{"compound": "the aqueous cleavage of the Si-N bond of Si(NH2)3-N(CH3)SiH3 (a cluster model of SiCN) by acid hydrolysis with H3O⁺", "system": "3 further explicit waters, etchant at 1 mol/L, associative path", "method": "ωB97M-V/SMD//B3LYP-D4", "remark": "this method missed its lab check", "Gibbs energy ΔG at 25 °C of the third intermediate (an adduct) referenced to infinitely separated reactants [kJ mol⁻¹]": -76.6, "Gibbs energy of the fourth transition state relative to the separated reactants (Si-O forms and 2 H transfers, 25 °C) [kJ/mol]": -7.0, "G(INT4, adduct) − G(separated reactants) at 25 °C [kJ mol⁻¹]": -89.6, "free energy of intermediate 5 (adduct) at 25 °C with respect to the separated reactants [kJ mol⁻¹]": -55.6, "Gibbs energy of the sixth transition state relative to the separated reactants (H transfer, 25 °C) [kJ/mol]": -53.8, "relative free energy ΔG of the adduct intermediate Int6 at 25 °C with the separated reactants taken as zero [kJ mol⁻¹]": -65.1}
{"compound": "baddeleyite-type HfO2", "system": "C on the O site, on the O site with 3 Hf neighbours at a mean 2.08 Å, net spin 0 μB at charge +6 and 1 μB at charge +5", "method": "r2SCAN", "remark": "it has rearranged away from the named sites; one charge is never the lowest (negative U); an unsure charge correction; such values missed their lab check", "Franck–Condon relaxation energy in charge state +6 after a vertical transition from charge state +5 [eV]": 2.04, "Huang–Rhys factor S for relaxation in charge state +6 from the geometry of charge state +5": 51, "effective vibrational energy ħΩ of the charge +6 state along the +6/+5 configuration coordinate [meV]": 37, "Franck–Condon relaxation energy in charge state +5 after a vertical transition from charge state +6 [eV]": 1.53, "Huang–Rhys factor S for relaxation in charge state +5 from the geometry of charge state +6": 35, "effective vibrational energy ħΩ of the charge +5 state along the +6/+5 configuration coordinate [meV]": 40}
{"compound": "Gd- and F-doped o-ZrO2 (Pca2₁), Gd on 3.12% of cation sites and F on 1.56% of anion sites", "system": "stress-free, one quasi-random Zr31GdO63F cell", "method": "PBEsol", "remark": "not checked against measurements", "unit-cell dimension a [Å]": 5.267, "unit-cell parameter b [Å]": 5.062, "c-axis lattice constant [Å]": 5.086}
{"compound": "gas-phase dissociative electron attachment e⁻ + Fe(CO)4(CNMe) → Fe(CO)3(CNMe)⁻ + CO", "system": "CNMe: methyl isocyanide", "method": "r2SCAN-D4//ωB97X-D3(BJ)", "remark": "not checked against measurements; the double hybrid and the other functionals disagree", "thermochemical onset at 0 K [eV]": -0.18}
{"compound": "amorphous InGaZnO4", "system": "O atom (neighbours Ga at 1.87 Å (which has 4 O), In at 2.16 Å (5 O), Zn at 2.26 Å (5 O), In at 2.34 Å (5 O); 2.39 Å from the defect) at an O vacancy (charge +2; the missing O was bonded to 3 In and 1 Zn; nearest metals Zn at 1.7 Å, In at 2.2 Å, In at 2.3 Å, Ga at 3.1 Å and Ga at 3.3 Å)", "method": "HSE06 ΔSCF on r2SCAN geometries", "remark": "not checked against measurements; a learned potential made the glass; includes a lasting rearrangement of the glass; without the cell's charged background, about 0.2 eV higher per unit of positive charge", "O 1s core-level binding energy shift relative to the O average in the defect-free film [eV]": 0.25}
{"compound": "the gas-phase dissociative ionization e⁻ + MnF4 → MnF3⁺ + F + 2 e⁻", "method": "r2SCAN-D4//ωB97X-D3(BJ)", "remark": "not checked against measurements", "thermochemical onset at 0 K [eV]": 14.23}
{"compound": "amorphous In-Ga-Zn-O (In:Ga:Zn = 2:1:2)", "system": "Ga atom (bonded to 5 O; 3.20 Å from the defect) at an O vacancy (charge 0; the missing O was bonded to 1 In and 2 Ga; nearest metals Ga at 1.6 Å, Ga at 1.6 Å, In at 2.7 Å, Ga at 3.2 Å and Zn at 3.3 Å)", "method": "r2SCAN", "remark": "not checked against measurements; a learned potential made the glass; with the core hole its sign may differ", "initial-state chemical shift of the Ga 1s binding energy from its mean in the defect-free film [eV]": -0.32, "initial-state Ga 1s core-level binding energy shift relative to the same atom in the defect-free structure [eV]": 0.00}
{"compound": "reaction [Ga(C2H3O2)(H2O)5]²⁺ + C2H3O2⁻ ⇌ [Ga(C2H3O2)2(H2O)4]⁺ + H2O in aqueous solution", "system": "ligand, in any protonation state: acetate", "method": "ωB97M-V/SMD//B3LYP-D4 with 12 explicit outer waters plus a DLPNO-CCSD(T) correction found without them", "remark": "the same calculation in ωB97M-V/SMD missed its lab check; the method's mean absolute error on like measurements is 2.3 log units; a structure keeps a stray imaginary mode", "log stability constant (log₁₀ K) at 25 °C": 4.2}
{"compound": "C2H6 adsorbed on α-quartz SiO2(0001) with 9.7 geminal silanols per nm²", "system": "coverage 0.70 per nm², intact", "method": "rev-vdW-DF2//r2SCAN+rVV10", "remark": "the same calculation in r2SCAN+rVV10 missed its lab check", "ΔE_ads (negative means binding) [eV]": -0.17}
{"compound": "gas-phase dissociation AlMe2(NH2)⁻ → AlMe(NH2)⁻ + CH3", "method": "ωB97M-V//ωB97X-D3(BJ)", "remark": "not checked against measurements; more diffuse functions might bind the anion more; the ion is at best metastable", "dissociation energy (T = 0 K) [eV]": 2.30}
{"compound": "gaseous MnCl(CO)5", "system": "name: pentacarbonylchloromanganese", "method": "r2SCAN-D4//ωB97X-D3(BJ)", "remark": "not checked against measurements", "adiabatic EA [eV]": 1.80, "vertical detachment energy of the anion [eV]": 2.50}
{"compound": "amorphous Si3N4, surface groups: 4.3 NH2/nm² + 4.3 NH/nm²", "system": "reaction [C2F3O2]* + HfCp(NMe2)3 → NMe2* + [C2F3O2]Hf(C5H5)(NMe2)2 (HfCp(NMe2)3 = (cyclopentadienyl)tris(dimethylamido)hafnium) at a full inhibitor layer of CF3COOH (bound by CF3COOH + NH2* → C2O2F3* + NH3; 3.4 per nm²), less one molecule per cell,, 1.16 nm² cell", "method": "r2SCAN+rVV10", "remark": "an unconfirmed saddle; one patch of a glass that a learned potential made; the slab has a lower form", "TS bond length of the reacting Hf–O pair [Å]": 4.17, "TS bond length of the reacting N–Si pair [Å]": 2.83, "TS bond length of the reacting Hf–N pair [Å]": 2.18, "TS bond length of the reacting O–Si pair [Å]": 1.80}
{"compound": "Al(N(CH3)2)Cp* → Al(N(CH3)2)* + Cp* on Al/Sc-terminated Al3Sc(111) (* = adsorbed)", "method": "r2SCAN+rVV10//rev-vdW-DF2", "remark": "this method puts whole depositions too far uphill", "ΔE of reaction with adsorbates at infinite separation [eV]": -0.36}
{"compound": "1L-In2S3 (α-In2Se3 type)", "system": "relaxed from a polar start, fourfold metal below and sixfold above", "method": "PBEsol", "remark": "not checked against measurements; another form is lower than the polar one", "a [Å]": 3.861, "vertical distance between the topmost and bottommost atoms [Å]": 6.35, "height of the middle anion above the metals' mean [Å]": 0.391, "out-of-plane 2D polarisation (positive upwards) [pC/m]": -13.28, "electrostatic potential jump across the slab, top minus bottom vacuum [V]": -1.500}
{"compound": "neutral H loss channel in DEA to gaseous AlH2(OH2) leaving AlH(OH2)⁻ as a loosely bound complex", "method": "PBE0-D3(BJ)//ωB97X-D3(BJ)", "remark": "not checked against measurements", "thermochemical onset at 0 K [eV]": 1.95}
{"compound": "monoclinic (P21/c) Hf0.5Zr0.5O2 with Ba on 6.25% of the cation sites and compensating vacancies on 3.12% of the O sites", "system": "stress-free, one quasi-random Hf15Zr15Ba2O62 cell", "method": "HSE06 on r2SCAN+rVV10 geometries", "remark": "not checked against measurements", "highest occupied energy level vs. that of the polar Pca2_1 polymorph, aligned on the anions [eV]": -0.02, "conduction-band-minimum shift from the polar Pca21 phase's value, anion-aligned [eV]": 0.09}
{"compound": "2H-MoS2", "space_group": "P63/mmc", "system": "O on S's site next to interstitial H, 2H polytype, at the measured lattice, charge +1", "method": "r2SCAN", "remark": "such values missed their lab check, which had only other elements", "initial-state chemical shift of the Mo 3d binding energy with respect to the defect-free host, averaged over 3 atoms located 2.5 Å from the center of the defect [eV]": 0.67, "initial-state chemical shift of the S 2p binding energy with respect to the defect-free host, averaged over 6 atoms located 3.1 Å from the center of the defect [eV]": 0.38, "initial-state S 2p core-level shift ΔE_B with respect to the perfect crystal for the atom at 3.2 Å from the defect centre [eV]": 0.42, "initial-state chemical shift of the S 2p binding energy with respect to the defect-free host, averaged over 3 atoms located 3.5 Å from the center of the defect [eV]": 0.21, "initial-state Mo 3d core-level shift ΔE_B with respect to the perfect crystal for the atom at 4.0 Å from the defect centre [eV]": 0.35, "initial-state chemical shift of the S 2p binding energy with respect to the defect-free host, averaged over 5 atoms located 4.5 Å from the center of the defect [eV]": 0.43}
{"compound": "aqueous cleavage of the Ge-S bond of Ge(OH)3-SGeH3 (a cluster model of sulfur-passivated germanium) by HF", "system": "3 further explicit waters, etchant at 1 mol/L, associative path", "method": "LC-ωPBE-D3(BJ)/SMD//B3LYP-D4", "remark": "this method missed its lab check", "ΔG_RC relative to isolated reactants (T = 25 °C) [kJ mol⁻¹]": 29.3, "Gibbs free energy of the first transition state (Ge-F bond formation) relative to the separated reactants at 25 °C [kJ mol⁻¹]": 71.7, "ΔG of the adduct intermediate with respect to the separate reactants at 25 °C [kJ mol⁻¹]": 16.1, "ΔG(separated reactants → TS2) for Ge–S bond cleavage with 2 transfers of H at 25 °C [kJ mol⁻¹]": 79.7, "Gibbs energy ΔG of the post-reactive complex relative to the reactants at infinite separation (25 °C) [kJ mol⁻¹]": 33.9}
{"compound": "gas-phase reaction Rh(thd)3 + NH3 → Rh(NH2)(thd)2 + Hthd", "system": "thd: 2,2,6,6-tetramethyl-3,5-heptanedionato", "method": "PBE0-D3(BJ)", "remark": "not checked against measurements; the saddle lies below the separated products; a lower saddle may have been missed; the barrier from the reactants' complex may be much higher", "one-step barrier height in enthalpy at 298 K with respect to the free reactants [kJ mol⁻¹]": 116.8, "ΔS_act at 298 K, 1 bar (one step, reactants at infinite separation) [J/(mol K)]": -142}
{"compound": "surface-fluorinated wurtzite ZnO(10-10), θ(F) = 11.9 nm⁻²", "system": "ligand transfer F* + HBr → Br* + HF, which hands Br to a top Zn atom (originally bonded to 4 F and 1 O), 1.34 nm² cell", "method": "r2SCAN+rVV10", "remark": "not checked against measurements; the surface is metastable, as it has a lower form", "reactant adsorption energy before reaction (negative means binding) [eV]": -0.44, "ΔE_rxn (separated reactants → separated products) [eV]": -0.71, "reaction energy from the separated reactants to the adsorbed products, before desorption [eV]": -1.03, "desorption energy of the product molecule [eV]": 0.32}
{"compound": "orthorhombic Ni2Si", "space_group": "Pnma, orthorhombic", "system": "stoichiometric crystal", "method": "PBEsol + transition-state theory with r2SCAN vibrations", "remark": "the same calculation in r2SCAN missed its lab check on diffusion in compounds; a lower path may exist", "Arrhenius activation energy of the c-axis mass-transport diffusion coefficient of Ni (not the tracer coefficient) at 300 °C [eV]": 2.01, "log10 D_Ni (cm²/s) at 100 °C, ∥ c, net transport, not tracer": -29.1, "log10 D_Ni (cm²/s) at 300 °C, ∥ c, net transport, not tracer": -19.6, "log10 D_Ni (cm²/s) at 400 °C, ∥ c, net transport, not tracer": -17.0}
{"compound": "interstitial H near the interface of SiO2 on Si(001) (model 2)", "system": "1.9 Å into the Si from interface 2, bonded to 2 Si at charge +1, bonded to 1 Si at charge -1", "method": "r2SCAN", "remark": "one site in one model; the same calculation in HSE06 missed its lab check", "effective electron correlation energy, U_eff, of the defect in charge state 0 [eV]": 0.26}
{"compound": "one additional N atom incorporated in an amorphous TiSi matrix", "system": "in one cell, at the most stable site, with nearby atoms Si 1.84, Ti 2.01, Ti 2.05, Ti 2.13, Ti 2.18, Ti 2.51 Å away, without zero-point energy", "method": "RPBE on rescaled r2SCAN geometries", "remark": "not checked against measurements; a site's energy may be too low, if the glass itself settled; a learned potential made the glass", "dissolution energy per atom from gaseous N2 at the most stable site [eV]": -1.35}
{"compound": "the gas-phase dissociative ionization e⁻ + SiCl3(NH2) → SiCl3⁺ + NH2 + 2 e⁻", "method": "ωB97M-V//ωB97X-D3(BJ)", "remark": "not checked against measurements", "thermochemical onset at 0 K [eV]": 12.49}
{"compound": "thermal ALD of Rh on Rh(111) from Rh(EtCp)(CO)2, then (CH3)2NNH2", "system": "doses: 10 Pa for 2 s then 100 Pa for 10 s, with 5 s purges", "method": "a mean-field microkinetic model on RPBE//rev-vdW-DF2 (worse than guessing on published processes)", "remark": "this model missed its lab check; the model has no sink for the precursor's carbon, so any that stays limits growth; unlimited, CVD-like growth from an endless supply of gas, with solid C favoured; may be a numerical spike", "net Rh GPC at 100 °C [atoms/nm²]": 3.7}
{"compound": "diamond cubic Si", "system": "Cd at a substitutional site, in its lowest form at each charge", "method": "HSE06", "remark": "the spin is unsure", "relaxation volume at charge +1, Fermi level at the top of the valence band [Å^3]": 11.6, "defect relaxation volume in charge state +1 at E_F = E_CBM [Å^3]": 8.7, "linear strain dependence of the formation energy under in-plane biaxial tension on (001), defect charge +1, Fermi level pinned at the valence band edge [meV/%]": -89, "formation energy change per unit tensile strain under [110] uniaxial stress, q = +1, E_F at the valence band maximum [meV/%]": -42}
{"compound": "BF3(a) → BF2(a) + F(a) on the Mo(110) facet", "method": "r2SCAN+rVV10//rev-vdW-DF2", "remark": "not checked against measurements", "ΔE of reaction with adsorbates at infinite separation [eV]": 0.11}
{"compound": "anatase-type TiO2 with Ti-site co-doping by 1 Y and 1 V per 8 formula units", "system": "lowest arrangement found, stress-free, space group Cm, the ideal anatase cell's axes a ≤ b", "method": "PBEsol", "remark": "not checked against measurements; functionals give different space groups; includes local shifts around the defects", "average a-axis polar displacement of titanium atoms [Å]": 0.007, "average polar displacement of Ti along b [Å]": 0.000, "average polar shift of Ti in the c direction [Å]": 0.018}
{"compound": "corundum-type Ga2O3", "system": "Zn on the Ga site, charge -1", "method": "r2SCAN", "off-center displacement of Zn [Å]": 0.13}
{"compound": "gaseous Ni(O2CH)2", "system": "name: bis(formato)nickel", "method": "ωB97M-V without VV10//ωB97X-D3(BJ)", "remark": "a ground state's spin is unsure", "dipole moment μ [D]": 0.72}
{"compound": "Ru(0001), with a quarter layer of O in hcp hollows (2×2)", "system": "reaction aniline → C6H7N* (in which its C bonds to the surface's O), 1.01 nm² cell", "method": "r2SCAN+rVV10", "C–O separation at the saddle point for the bond that forms [Å]": 1.79, "minimum possible magnitude of the transition state's imaginary frequency [cm^-1]": 450}
{"compound": "additional lead atom in the amorphous Si3N4 matrix", "system": "charge 0, mean over cells", "method": "HSE06 on r2SCAN geometries", "remark": "not checked against measurements; a learned potential made the glass; the guest binds to a flaw of the glass in some cells; a lower path may be missing", "migration barrier over 10 Å from the lowest-energy site [eV]": 6.82}